First-principles data

At the r²SCAN level, Ti<sub>2</sub>VCo<sub>3</sub> (space group No. 164) shows an ε<sub>2</sub>^inter(0.5 eV) of 60, an ε<sub>2</sub>^inter(0.75 eV) of 33, an ε<sub>2</sub>^inter(1 eV) of 19, an ε<sub>2</sub>^inter(1.25 eV) of 16, an ε<sub>2</sub>^inter(1.5 eV) of 17 and an ε<sub>2</sub>^inter(2 eV) of 19.
According to r²SCAN+rVV10, Ba<sub>2</sub>PdSb<sub>2</sub> (space group No. 12) has an ε<sub>2</sub>^inter(0.5 eV) of 14, an ε<sub>2</sub>^inter(0.75 eV) of 12, an ε<sub>2</sub>^inter(1 eV) of 10, an ε<sub>2</sub>^inter(1.25 eV) of 4.7, an ε<sub>2</sub>^inter(1.5 eV) of 11 and an ε<sub>2</sub>^inter(2 eV) of 11.
According to r²SCAN, MgPdIn4 (space group Cmcm) has an ε<sub>2</sub>^inter(0.5 eV) of 104, an ε<sub>2</sub>^inter(0.75 eV) of 89, an ε<sub>2</sub>^inter(1 eV) of 65, an ε<sub>2</sub>^inter(1.25 eV) of 54, an ε<sub>2</sub>^inter(1.5 eV) of 44 and an ε<sub>2</sub>^inter(2 eV) of 29.
According to r²SCAN, LiPt<sub>3</sub>B (space group No. 189) has an ε<sub>2</sub>^inter(0.5 eV) of 27, an ε<sub>2</sub>^inter(0.75 eV) of 18, an ε<sub>2</sub>^inter(1 eV) of 31, an ε<sub>2</sub>^inter(1.25 eV) of 34, an ε<sub>2</sub>^inter(1.5 eV) of 28 and an ε<sub>2</sub>^inter(2 eV) of 18.
According to r²SCAN, Ta<sub>4</sub>Ru<sub>5</sub>In (space group No. 123) has an ε<sub>2</sub>^inter(3 eV) of 27 and an ε<sub>2</sub>^inter(5 eV) of 14.
According to r²SCAN, TiPt2Zn (space group I4/mmm) has an ε<sub>2</sub>^inter(3 eV) of 20 and an ε<sub>2</sub>^inter(5 eV) of 9.8.
At the r²SCAN level, Mg<sub>3</sub>Ag<sub>2</sub>Ga<sub>4</sub>Al<sub>2</sub> (space group No. 164) shows an ε<sub>2</sub>^inter(0.5 eV) of 56, an ε<sub>2</sub>^inter(0.75 eV) of 41, an ε<sub>2</sub>^inter(1 eV) of 39, an ε<sub>2</sub>^inter(1.25 eV) of 35, an ε<sub>2</sub>^inter(1.5 eV) of 37 and an ε<sub>2</sub>^inter(2 eV) of 38.
According to r²SCAN, Sr<sub>2</sub>RhSi<sub>3</sub> (space group No. 69) has an ε<sub>2</sub>^inter(3 eV) of 10 and an ε<sub>2</sub>^inter(5 eV) of 4.8.
According to r²SCAN, Pt6Ag5 (space group C2/m) has an ε<sub>2</sub>^inter(3 eV) of 11 and an ε<sub>2</sub>^inter(5 eV) of 4.8.
According to r²SCAN+rVV10, La3BiN (space group Pm-3m) has an ε<sub>2</sub>^inter(3 eV) of 11 and an ε<sub>2</sub>^inter(5 eV) of 9.7.
At the r²SCAN level, Y<sub>4</sub>Pt<sub>3</sub>Ga (space group No. 25) shows an ε<sub>2</sub>^inter(3 eV) of 11 and an ε<sub>2</sub>^inter(5 eV) of 8.5.
According to r²SCAN, La<sub>2</sub>Al<sub>3</sub>Ge (space group No. 166) has an ε<sub>2</sub>^inter(3 eV) of 18 and an ε<sub>2</sub>^inter(5 eV) of 7.6.
At the r²SCAN level, Pd<sub>6</sub>GaAl<sub>5</sub> (space group No. 71) shows an ε<sub>2</sub>^inter(0.5 eV) of 7.7, an ε<sub>2</sub>^inter(0.75 eV) of 2.3, an ε<sub>2</sub>^inter(1 eV) of 1.1, an ε<sub>2</sub>^inter(1.25 eV) of 0.66, an ε<sub>2</sub>^inter(1.5 eV) of 0.50 and an ε<sub>2</sub>^inter(2 eV) of 0.83.
According to r²SCAN, Mg<sub>3</sub>Au<sub>4</sub>Zn (space group No. 123) has an ε<sub>2</sub>^inter(0.5 eV) of 66, an ε<sub>2</sub>^inter(0.75 eV) of 28, an ε<sub>2</sub>^inter(1 eV) of 22, an ε<sub>2</sub>^inter(1.25 eV) of 25, an ε<sub>2</sub>^inter(1.5 eV) of 32 and an ε<sub>2</sub>^inter(2 eV) of 14.
At the r²SCAN level, RuCoYSi2 (space group I-4m2) shows an ε<sub>2</sub>^inter(0.5 eV) of 22, an ε<sub>2</sub>^inter(0.75 eV) of 31, an ε<sub>2</sub>^inter(1 eV) of 17, an ε<sub>2</sub>^inter(1.25 eV) of 17, an ε<sub>2</sub>^inter(1.5 eV) of 18 and an ε<sub>2</sub>^inter(2 eV) of 17.
According to r²SCAN, Zr<sub>4</sub>PdPt<sub>3</sub> (space group No. 6) has an ε<sub>2</sub>^inter(0.5 eV) of 57, an ε<sub>2</sub>^inter(0.75 eV) of 38, an ε<sub>2</sub>^inter(1 eV) of 29, an ε<sub>2</sub>^inter(1.25 eV) of 26, an ε<sub>2</sub>^inter(1.5 eV) of 25 and an ε<sub>2</sub>^inter(2 eV) of 20.
According to r²SCAN, SrYGa<sub>3</sub> (space group No. 63) has an ε<sub>2</sub>^inter(0.5 eV) of 22, an ε<sub>2</sub>^inter(0.75 eV) of 16, an ε<sub>2</sub>^inter(1 eV) of 24, an ε<sub>2</sub>^inter(1.25 eV) of 23, an ε<sub>2</sub>^inter(1.5 eV) of 18 and an ε<sub>2</sub>^inter(2 eV) of 18.
At the r²SCAN level, Ca<sub>2</sub>Ni<sub>5</sub>Si<sub>4</sub> (space group No. 69) shows an ε<sub>2</sub>^inter(0.5 eV) of 91, an ε<sub>2</sub>^inter(0.75 eV) of 38, an ε<sub>2</sub>^inter(1 eV) of 29, an ε<sub>2</sub>^inter(1.25 eV) of 18, an ε<sub>2</sub>^inter(1.5 eV) of 14 and an ε<sub>2</sub>^inter(2 eV) of 10.
At the r²SCAN level, La<sub>3</sub>O<sub>2</sub>N (space group No. 70) shows an ε<sub>2</sub>^inter(0.5 eV) of 7.4, an ε<sub>2</sub>^inter(0.75 eV) of 1.9, an ε<sub>2</sub>^inter(1 eV) of 0.70, an ε<sub>2</sub>^inter(1.25 eV) of 0.33, an ε<sub>2</sub>^inter(1.5 eV) of 0.18 and an ε<sub>2</sub>^inter(2 eV) of 0.49.
At the r²SCAN level, W<sub>2</sub>NiRh (space group No. 25) shows an ε<sub>2</sub>^inter(0.5 eV) of 66, an ε<sub>2</sub>^inter(0.75 eV) of 59, an ε<sub>2</sub>^inter(1 eV) of 51, an ε<sub>2</sub>^inter(1.25 eV) of 38, an ε<sub>2</sub>^inter(1.5 eV) of 29 and an ε<sub>2</sub>^inter(2 eV) of 25.
According to r²SCAN, Hf<sub>3</sub>ZrGe<sub>2</sub> (space group No. 42) has an ε<sub>2</sub>^inter(3 eV) of 16 and an ε<sub>2</sub>^inter(5 eV) of 9.7.
According to r²SCAN, Sr<sub>3</sub>AgAu<sub>2</sub> (space group No. 65) has an ε<sub>2</sub>^inter(3 eV) of 5.7 and an ε<sub>2</sub>^inter(5 eV) of 4.7.
At the r²SCAN level, La<sub>4</sub>TaN<sub>5</sub> (space group No. 79) shows an ε<sub>2</sub>^inter(3 eV) of 3.2 and an ε<sub>2</sub>^inter(5 eV) of 8.6.
According to r²SCAN, TiAgIn<sub>2</sub> (space group No. 123) has an ε<sub>2</sub>^inter(0.5 eV) of 58, an ε<sub>2</sub>^inter(0.75 eV) of 41, an ε<sub>2</sub>^inter(1 eV) of 20, an ε<sub>2</sub>^inter(1.25 eV) of 20, an ε<sub>2</sub>^inter(1.5 eV) of 24 and an ε<sub>2</sub>^inter(2 eV) of 21.